Simulation summary

According to PBE+D3(BJ), Al4SnGeSi2O14 [Cm] (remark: doubtful: it includes the strain energy of another functional's geometry) has a mixing energy relative to Al2GeSiO7 and Al2SnSiO7 in the Cm structure of 8.028 meV/atom.